Computed values

1. hydroxylated monoclinic HfO2(001), with 7.6 bridging OH per nm², then modified (added HF: 5.7 per nm²), recoil ejection of HfF from the surface, HfF kicked collectively along the outward normal, 5 Hf–O + 1 Hf–F bonds to the surface, Hf depth 1.93 Å below the top atom, cell area 1.06 nm², 0 K: r²SCAN molecular dynamics (remark: not checked against measurements; may be off, as the trajectory didn't conserve energy well; it passes close to another atom; the threshold for a recoil of one of its atoms alone could be quite different) critical recoil energy for the Hf to be ejected as HfF<sub>2</sub>(OH)<sub>2</sub>(OH<sub>2</sub>) 12.7 eV